Computed values

AgMnSnSe4 (Imma) was studied in r2SCAN, where its average on-site force constant of Ag equals 59 N/m, its average on-site force constant of Mn equals 100 N/m, its average on-site force constant of Sn equals 121 N/m and its average on-site force constant of Se equals 98 N/m.